r²SCAN predicts that a defect pair of O-site S and Si-site B in alpha-quartz silica (charge 0, C1 symmetry, atom: the defect's B, with 3 O as neighbours) has an Einstein frequency along the stiffest axis (all other atoms fixed) of 1080 cm⁻¹, a middle principal Einstein frequency of the atom with the rest of the lattice held fixed of 1067 cm⁻¹ and a lowest principal Einstein frequency of the atom with the rest of the lattice held fixed of 457 cm⁻¹.

r²SCAN predicts that P on C's site next to interstitial H in 4H-SiC (P63mc) (4H polytype, charge 0, Cs symmetry, atom: the defect's H, with 3 Si as neighbours) has an Einstein frequency along the stiffest axis (all other atoms fixed) of 1992 cm⁻¹, a middle principal Einstein frequency of the atom with the rest of the lattice held fixed of 1425 cm⁻¹ and a lowest principal Einstein frequency of the atom with the rest of the lattice held fixed of 1313 cm⁻¹.

r²SCAN predicts that a defect pair of a N interstitial defect and a H interstitial defect in baddeleyite-type hafnium oxide (charge +2, C1 symmetry, atom: the defect's H, with 1 N and 2 Hf as neighbours) (remark: the structure may be metastable in r2SCAN) has an Einstein frequency along the stiffest axis (all other atoms fixed) of 3133 cm⁻¹, a middle principal Einstein frequency of the atom with the rest of the lattice held fixed of 1352 cm⁻¹ and a lowest principal Einstein frequency of the atom with the rest of the lattice held fixed of 1270 cm⁻¹.

r²SCAN gives a defect pair of a Cl interstitial defect and a substitutional Bi impurity in diamond cubic silicon (charge 0, C1 but nearly Cs symmetry, atom: the defect's Cl, with 1 Si and 1 Bi as neighbours) (remark: may depend on the cell's size and k-points) an Einstein frequency along the stiffest axis (all other atoms fixed) of 385 cm⁻¹, a middle principal Einstein frequency of the atom with the rest of the lattice held fixed of 164 cm⁻¹ and a lowest principal Einstein frequency of the atom with the rest of the lattice held fixed of 69 cm⁻¹.